DFT results

Compound; Symmetry; Functional; Result; experiment
CrMoAs2O6; P-31c; r2SCAN+rVV10; "largest atomic moment 2.14 μB; magnetisation 0.00 T"; -
Ni3Fe2TiO8; R-3m; r2SCAN meta-GGA; net moment 0.29 μB/atom; Ni1.5FeTi0.5O4 (alloy, spinel, Fd-3m): saturation moment per atom = 0.207 μB (from measurements above 20 K)